Calculations on Al7Ti2Zn2 (C2/m) with DFT-r2SCAN yield a unscreened plasma energy of free electrons of 4.25 eV, a least unscreened plasma energy over polarisations of 3.04 eV, a lowest plasmon of 15.88 eV, a sunlight absorbed by an opaque piece of 40 %, a daylight through a 10 nm film of 18 % and a width of hyperbolic range of 0.00 eV.
With r2SCAN+U+rVV10, we obtain for Br4CrFr2 (I4/mmm) a unscreened plasma energy of free electrons of 1.43 eV, a least unscreened plasma energy over polarisations of 0.14 eV, a lowest plasmon of 1.25 eV, an interband onset of 0.54 eV, a width of clear window above plasmon of 0.00 eV and a sunlight absorbed by an opaque piece of 89 %.
With DFT-r2SCAN, we obtain for InN2PTi4 (P-6m2) a unscreened plasma energy of free electrons of 2.76 eV, a least unscreened plasma energy over polarisations of 2.68 eV, a lowest plasmon of 15.99 eV, a sunlight absorbed by an opaque piece of 44 %, a daylight through a 10 nm film of 22 % and a width of hyperbolic range of 0.00 eV.
With r2SCAN+rVV10, we obtain for AsBaBi (C2/m) a unscreened plasma energy of free electrons of 1.81 eV, a least unscreened plasma energy over polarisations of 1.49 eV, a lowest plasmon of 11.16 eV, a sunlight absorbed by an opaque piece of 58 %, a daylight through a 10 nm film of 39 % and a width of hyperbolic range of 0.00 eV.
Calculations on SrLa2Pd4Ge4 (Immm) with DFT-r2SCAN yield a unscreened plasma energy of free electrons of 3.54 eV, a least unscreened plasma energy over polarisations of 2.79 eV, a lowest plasmon of 12.67 eV, a plasmonic quality −ε1/ε2 at 633 nm of 0.06, a sunlight absorbed by an opaque piece of 46 % and a daylight through a 10 nm film of 43 %.
Calculations on CoGaRh2 (P4/mmm) with DFT-r2SCAN yield a unscreened plasma energy of free electrons of 4.45 eV, a least unscreened plasma energy over polarisations of 4.33 eV, a lowest plasmon of 19.32 eV, a plasmonic quality −ε1/ε2 at 633 nm of 0.03, a sunlight absorbed by an opaque piece of 42 % and a daylight through a 10 nm film of 22 %.
Calculations on Au6InMg5 (Immm) with DFT-r2SCAN yield a unscreened plasma energy of free electrons of 7.36 eV, a least unscreened plasma energy over polarisations of 6.88 eV, a lowest plasmon of 14.04 eV, a plasmonic quality −ε1/ε2 at 633 nm of 1.9, a sunlight absorbed by an opaque piece of 16 % and a daylight through a 10 nm film of 21 %.
Calculations on LaCo2PN (Cmcm) with DFT-r2SCAN yield a unscreened plasma energy of free electrons of 2.47 eV, a least unscreened plasma energy over polarisations of 1.88 eV, a lowest plasmon of 15.23 eV, a sunlight absorbed by an opaque piece of 50 %, a daylight through a 10 nm film of 37 % and a width of hyperbolic range of 0.00 eV.
With DFT-r2SCAN, we obtain for Al2BiCa6 (Immm) a unscreened plasma energy of free electrons of 1.92 eV, a least unscreened plasma energy over polarisations of 1.47 eV, a lowest plasmon of 10.67 eV, a plasmonic quality −ε1/ε2 at 633 nm of 0.06, a sunlight absorbed by an opaque piece of 46 % and a daylight through a 10 nm film of 34 %.
With r2SCAN+rVV10, we obtain for Ag2Br7Cs3 (I4/mmm) a unscreened plasma energy of free electrons of 2.29 eV, a least unscreened plasma energy over polarisations of 0.23 eV, a lowest plasmon of 1.68 eV, a width of clear window above plasmon of 0.00 eV, a sunlight absorbed by an opaque piece of 70 % and a daylight through a 10 nm film of 91 %.
With DFT-r2SCAN, we obtain for SnZn3Zr2 (Fmmm) a unscreened plasma energy of free electrons of 2.98 eV, a least unscreened plasma energy over polarisations of 2.15 eV, a lowest plasmon of 15.43 eV, a sunlight absorbed by an opaque piece of 49 %, a daylight through a 10 nm film of 28 % and a width of hyperbolic range of 0.00 eV.
Calculations on Au4BiCa3 (R-3m) with DFT-r2SCAN yield a unscreened plasma energy of free electrons of 3.41 eV, a least unscreened plasma energy over polarisations of 3.13 eV, a lowest plasmon of 11.40 eV, a plasmonic quality −ε1/ε2 at 633 nm of 0.19, a sunlight absorbed by an opaque piece of 38 % and a daylight through a 10 nm film of 23 %.
With DFT-r2SCAN, we obtain for Ca2MoNi3P4 (P-4m2) a unscreened plasma energy of free electrons of 3.03 eV, a least unscreened plasma energy over polarisations of 1.53 eV, a lowest plasmon of 18.51 eV, a sunlight absorbed by an opaque piece of 48 %, a daylight through a 10 nm film of 29 % and a width of hyperbolic range of 0.00 eV.
Calculations on Ag2Al3 (P1) with DFT-r2SCAN yield a unscreened plasma energy of free electrons of 7.17 eV, a least unscreened plasma energy over polarisations of 6.76 eV, a lowest plasmon of 14.42 eV, a plasmonic quality −ε1/ε2 at 633 nm of 1.1, a sunlight absorbed by an opaque piece of 19 % and a daylight through a 10 nm film of 17 %.
Calculations on Ge2IrSr (Cmcm) with DFT-r2SCAN yield a unscreened plasma energy of free electrons of 4.35 eV, a least unscreened plasma energy over polarisations of 3.20 eV, a lowest plasmon of 15.17 eV, a plasmonic quality −ε1/ε2 at 633 nm of 0.01, a sunlight absorbed by an opaque piece of 49 % and a daylight through a 10 nm film of 40 %.
With DFT-r2SCAN, we obtain for Ba2Au3ZnGe4 (P-4m2) a unscreened plasma energy of free electrons of 4.49 eV, a least unscreened plasma energy over polarisations of 2.82 eV, a lowest plasmon of 12.06 eV, a plasmonic quality −ε1/ε2 at 633 nm of 0.17, a sunlight absorbed by an opaque piece of 42 % and a daylight through a 10 nm film of 34 %.